Crystal & Method & Remark & Migration barrier of the interstitial F (along [-111]) [eV] & Migration barrier of the interstitial F (along [1-45]) [eV] \\
\hline
F diffusion along the Σ7 (321)[-111] symmetric tilt grain boundary in bcc W & RPBE & the same calculation in r2SCAN missed its lab check & 0.37 & 3.08 \\